{"compound": "tetragonal Pd₃Fe", "space_group": "I4/mmm", "method": "DFT (LDA)", "density of states within about 0.2 eV of the Fermi level [states/eV per atom]": 0.792, "mean Fermi velocity [10⁵ m/s]": 2.966, "spin polarisation near the Fermi level [%]": -38.70, "shear modulus (Hill average) [GPa]": 79.37, "Young's modulus (Hill average) [GPa]": 212.6, "elastic constant C11 [GPa]": 274.0}
{"compound": "monoclinic Al₅Cu₂NiIr₂", "space_group": "Cm", "system": "-1.5% biaxial strain in the (010) plane", "method": "PET-OMAD-S (machine-learned potential)", "energy relative to the unstrained cell [meV/atom]": 5.655, "mean in-plane stress, positive in tension [GPa]": -4.420}
{"compound": "cubic PbRhTiLi", "space_group": "F4̄3m", "method": "PET-OMat-S (machine-learned potential)", "lowest optical phonon at the zone centre (negative if imaginary) [cm⁻¹]": 157.5}
{"compound": "orthorhombic Ge₂SnSSe₂", "space_group": "Imm2", "method": "DFT-r2SCAN", "formation energy [eV per atom]": -0.23}